Crystal  Symmetry  Case  Functional  Remark  Result
protolytic elimination of HF from SiF2(NH2)2 + NH3 to form SiF(NH2)3 in the gas phase  -  -  r2SCAN-D4//ωB97X-D3(BJ)  -  ΔH of reaction at 298 K 94.6 kJ mol⁻¹
isolated slab with 6 metal-atom layers built from bulk non-polar Pbcn HfO2 in the (100) orientation  -  indexed with a = 4.9 Å, b = 5.7 Å, c = 5.2 Å, clean slab biaxially strained by -3%  r2SCAN+rVV10  this method missed its lab check; it may have no barrier to the lower form; only metastable  percentage change from bulk in the separation of cation layers 1 and 2 (labelled from the surface whose vacuum level is higher) 7.3 %; percentage change from bulk in the separation of cation layers 2 and 3 (labelled from the surface whose vacuum level is higher) -0.7 %; percentage change from bulk in the separation of cation layers 3 and 4 (labelled from the surface whose vacuum level is higher) -0.3 %; percentage change from bulk in the separation of cation layers 4 and 5 (labelled from the surface whose vacuum level is higher) 3.7 %; percentage change from bulk in the separation of cation layers 5 and 6 (labelled from the surface whose vacuum level is higher) -12.6 %
Bi_B–V_N complex in free-standing monolayer h-BN  -  -  dielectric-dependent range-separated hybrid r2SCAN  -  q at EF = E_VBM + Eg/2 0.00 e; most positive thermodynamically stable charge 1 e; most negative stable charge state -1 e
beta-gallia  C2/m  Mo at the Ga position, Ga site with 4 O ligands, mean bond length 1.84 Å, net spin moment 0 μB when the charge is +3 and 1 μB when it is +2, metastable geometry at charge +2  HSE06 hybrid DFT  -  mass-weighted displacement ΔQ between charge states +3 and +2 3.20 amu^½ Å; ΔR_max between charge states +3 and +2 0.22 Å
amorphous In-Ga-Zn oxide (In:Ga:Zn = 3:2:1)  -  Ga atom (bonded to 6 O at 1.88 to 2.25 Å), defect-free, quenched sample 5  r2SCAN with semicore states  such values missed their lab check; a learned potential made the glass  NQCC C_Q for Ga-71 -15.6 MHz
amorphous In-Ga-Zn-O (In:Ga:Zn = 2:3:1)  -  O atom (bonded to 2 In, 1 Ga and 1 Zn at 1.87 to 2.24 Å), pristine structure from quench run 7  LAK on r2SCAN geometries  such values missed their lab check; a learned potential made the glass  C_Q(¹⁷O) 3.85 MHz
6-atom Mo cluster on the bare m-ZrO2(-111) surface  -  most stable isomer not lying flat on the surface  r2SCAN+rVV10  -  closest Mo···Mo contact within the cluster 2.24 Å; shortest distance to a surface O atom 2.10 Å; cluster net charge from Bader analysis 0.79 e; net spin magnetisation of the cluster by Hirshfeld partitioning 0.0 μB; energy to detach the cluster from the support with its shape held frozen (positive if bound) 7.50 eV
adsorbate-free Cu(111)  -  surface Cu atom (bonded to 9 Cu, and to Zn of the adsorbate; 0.1 Å above the adsorbate-free surface's top heavy atom; one of 2 alike) beside intact adsorbed ZnEt2, at a coverage of 0.67/nm²  r2SCAN+rVV10  at best metastable, as a reacted form is lower  min. Cu-Cu bond distance 2.52 Å; longest Cu–Cu bond length 2.59 Å; surface–adsorbate Cu–Zn bond length 2.47 Å
regular Si-O bond near the o-HfO2(100)/a-SiO2 interface  -  0.6 Å into the amorphous SiO2 from interface 1, total charge 0, reaction: among the atoms of Si-O + H2O, a step that breaks Hf-O, Hf-O and O-H and forms Hf-O and O-H  HISS  one path at one site in one model; a more direct path may be much lower; not checked against measurements  activation energy of the forward reaction 1.97 eV; reverse activation energy 0.41 eV
silicon-I  -  complex of Cl at an interstitial site and an As substitutional, total spin moment of 0 μB in the +2 charge state and 1 μB in the +1 charge state  r2SCAN meta-GGA  one charge is never the lowest (negative U); the pair isn't bound at some charges; such energies were too low in their lab check  vertical optical emission energy, conduction band to defect, charge +2 before capture 0.34 eV; vertical optical ionization energy, electron to the conduction band, initial charge state +1 0.67 eV; vertical emission energy for radiative hole capture at charge state +1 0.10 eV; Franck-Condon photoionization energy for hole release from charge +2 0.44 eV
α-quartz SiO2  P3221  Ge on Si's site next to interstitial Na, net spin 0 μB at charge +1 and 1 μB at charge 0, in a metastable form at charge 0  HSE06 hybrid DFT  one charge is never the lowest (negative U); such energies were too low in their lab check  vertical optical ionization energy, electron to the conduction band, initial charge state 0 4.29 eV; vertical emission energy for radiative hole capture at charge state 0 3.53 eV
rutile germanium oxide  P42/mnm  Pd at the Ge position, charge 0, atom: O with 2 Ge at 1.86 to 1.89 Å and 1 Pd at 1.96 Å, 2.0 Å from the defect  PBEsol ΔSCF on r2SCAN geometries  such values missed their lab check  O 1s XPS chemical shift relative to the defect-free host -0.15 eV
rutile TiO2 with 1 Ti replaced by Mg and 1 oxygen vacancy in a supercell of 8 formula units  -  lowest-energy arrangement considered, (101) film with in-plane lattice parameters fixed to those of MoO2, SG P1, axes as in ideal rutile  DFT-LDA  not checked against measurements; for one orientation of the dopants; the film keeps a shear from its dopants' order  unit cell parameter a 4.578 Å; b 4.815 Å; c-axis lattice constant 2.920 Å
fluorine-passivated α-Al2O3(0001) with 15.3 fluorine atoms per nm²  -  reaction Al* + 3 F* + 2 NH3(g) → Al vacancy + AlF(NH2)2(g) + 2 HF(g) at a top Al atom (originally bonded to 3 O and 3 F), 1.37 nm² slab cell  r2SCAN+rVV10  this method missed its lab check on which materials etch  overall reaction energy, normalized per atom removed 6.75 eV
product complex (PC) for Ni(CH2CHCH2)2 + CH3CH2OH → Ni(CH2CHCH2)(CH3CH2O) + CH3CHCH2 (protolysis, gas phase)  -  multiplicity: singlet  PBE0-D3(BJ)//ωB97X-D3(BJ)  not checked against measurements  H(298 K) − ΣH(free reactants, 298 K) -8.4 kJ mol⁻¹
amorphous In-Ga-Zn-O (In:Ga:Zn = 3:1:1)  -  O atom (of a hydroxyl; neighbours In at 2.23 Å (which has 6 O), In at 2.24 Å (6 O), Zn at 2.34 Å (6 O); H at 0.974 Å; 0.97 Å from the defect) at interstitial H (charge +1; as a hydroxyl; nearest metals In at 2.4 Å, Zn at 2.5 Å, Zn at 2.6 Å, In at 2.6 Å and In at 2.6 Å)  r2SCAN meta-GGA  not checked against measurements; a learned potential made the glass; without the cell's charged background, about 0.2 eV higher per unit of positive charge; with the core hole its sign may differ  O 1s XPS binding energy shift (initial-state approximation) referenced to the mean of all O sites in the defect-free film 0.46 eV; initial-state chemical shift of the O 1s XPS binding energy from the same atom's defect-free value 1.34 eV
B1 magnesia  -  complex of Li at the Mg position and Ga at the Mg position, charge -1, spin 1/2, about C2v symmetry, nucleus: Ga with 4 O at 2.03 to 2.19 Å, part of the defect and with the most spin  HSE06 hybrid DFT  this charge is never the stable one; the isotropic part lacks core polarization  Fermi contact term for ⁶⁹Ga 7776 MHz; ⁶⁹Ga anisotropic hyperfine parameter b (A∥ = a + 2b) 13.9 MHz
wurtzite beryllia  -  Se at the O position  DD-RSH-CAM  the carriers may be the host's own; the host's gap may be too wide  charge-state transition level (0/-2) referenced to the VBM 10.21 eV; charge-state transition level (0/-2) under the CBM 1.45 eV
H transfer from adsorbed SiHBr3 to the Si/Ti-terminated C54-TiSi2(131) surface (unit cell with a < b < c) to give SiBr3* and H*  -  -  r2SCAN+rVV10//rev-vdW-DF2  the same calculation in rev-vdW-DF2 missed its lab check; it probably has a faster way to split  activation barrier relative to the adsorbed reactant 0.11 eV; apparent activation energy relative to the gas-phase reactant -1.10 eV
N2O adsorbed on Ir(111) precovered with 1.9 (EtCp) per nm²  -  1.61 nm² cell  r2SCAN+rVV10//rev-vdW-DF2  the same calculation in rev-vdW-DF2 missed its lab check on clean surfaces; the clean surface's cell may differ in width  adsorption energy difference from the bare surface (positive if weaker) -0.30 eV
amorphous Ga-Zn oxide (Ga:Zn = 1:1)  -  Zn atom (bonded to 4 O; 3.63 Å from the defect) at an O vacancy (charge +2; the missing O was bonded to 2 Ga and 1 Zn; nearest metals Ga at 1.9 Å, Zn at 2.0 Å, Ga at 2.7 Å, Ga at 3.3 Å and Zn at 3.4 Å)  r2SCAN meta-GGA  not checked against measurements; a learned potential made the glass; without the cell's charged background, about 0.2 eV higher per unit of positive charge; with the core hole its sign may differ  Zn 1s XPS binding energy shift (initial-state approximation) referenced to the mean of all Zn sites in the defect-free film -0.27 eV; initial-state chemical shift of the Zn 1s XPS binding energy from the same atom's defect-free value -0.38 eV
Ga-Zn-O in the amorphous phase (Ga:Zn at. ratio 1:2)  -  Ga atom (bonded to 4 O; 3.92 Å from the defect) at an O vacancy with one H 3.9 Å away (charge -1; as H on metal; the missing O was bonded to 4 Zn; the metals nearest to the vacant site are Zn at 1.6 Å, Zn at 1.8 Å, Zn at 1.9 Å, Zn at 2.1 Å and Zn at 2.9 Å)  HSE06 on r2SCAN geometries  such values missed their lab check; a learned potential made the glass; it may ionize in a larger cell; metals trap two of the electrons, and in HSE06 such forms are almost never as stable as charge +1  NQCC C_Q for Ga-71 18.0 MHz
clean Si0.75Ge0.25(001)-2×1  -  band of the wag of AsH2 bonded to Si (one mode per cell) at the reacting site after the step AsH3(g) → AsH2* + H* (at the two atoms of one dimer (bare Si and bare Si)), 2.4 nm² cell  DFT (PBEsol)  not checked against measurements; the product may have lower forms  absolute IR intensity A per cell (E-field perpendicular to the surface) 3.8 km/mol
3C-SiC  F-43m  C on Si's site next to N on C's site, 3C polytype, charge 0, spin 1/2, about C3v symmetry, nucleus: Si with 4 C at 1.87 to 1.91 Å, 2.66 Å from the atom with the most spin, mean of 3 alike  r2SCAN on HSE06 geometries  the isotropic part lacks core polarization  isotropic hyperfine interaction with the ²⁹Si nucleus -45.9 MHz; axial component b of the ²⁹Si hyperfine tensor (A∥ = a + 2b) -2.94 MHz